DFT results

formula, system, method, remark, IR intensity per cell with the field normal to the surface [km/mol]
amorphous SiO2 with 4.1 OH/nm², "band of the O-H stretch of OH bonded to Si (one mode per cell) at the reacting site after the step O-H* + SiH3(NiPr2) → O-SiH3* + HNiPr2, simulation cell of 1.5 nm²", rev-vdW-DF2, "not checked against measurements; one small patch, and a learned potential made the glass; the product may have lower forms", 4.9
clean Si(001)-2×1, "band of the skeletal bend at C bonded to four Si (mixed with the motion of the slab's own bonds; symmetric Si-C stretch of C bonded to four Si; one mode per cell) at the reacting site after the step SiH2Cl2(g) → SiHCl2* + H* (at the two atoms of one dimer (bare Si and bare C)), 2.4 nm² cell", r²SCAN+rVV10, "not checked against measurements; this method's intensities are noisy on Si and Ge, and weak ones by twofold or more; the product may have lower forms", 0.2